First-principles data

[ωB97M-V//ωB97X-D3(BJ)] gaseous InMe(SiMe3), name: methyl(trimethylsilyl)indium: In 5p character of the orbital vacated on vertical ionization = 50 %, In 5s character of the orbital vacated on vertical ionization = 16 %, Si 3p character of the orbital vacated on vertical ionization = 10 %, C 2p character of the orbital vacated on vertical ionization = 9 %, residual weight of the vertically ionized orbital after projecting out the occupied free-atom shells = 8 %, RMS radius of the orbital vacated by vertical ionization = 2.2 angstrom
[ωB97M-V//ωB97X-D3(BJ)] gaseous InMe(NEt2), name: (diethylamido)(methyl)indium: In 5p character of the orbital vacated on vertical ionization = 34 %, In 5s character of the orbital vacated on vertical ionization = 31 %, C 2p character of the orbital vacated on vertical ionization = 17 %, N 2p character of the orbital vacated on vertical ionization = 5 %, residual weight of the vertically ionized orbital after projecting out the occupied free-atom shells = 6 %, RMS radius of the orbital vacated by vertical ionization = 2.0 angstrom
[ωB97M-V//ωB97X-D3(BJ)] gaseous InH(NH3), name: amminehydridoindium: In 5p character of the orbital vacated on vertical ionization = 37 %, In 5s character of the orbital vacated on vertical ionization = 30 %, H 1s character of the orbital vacated on vertical ionization = 29 %, RMS radius of the orbital vacated by vertical ionization = 1.9 angstrom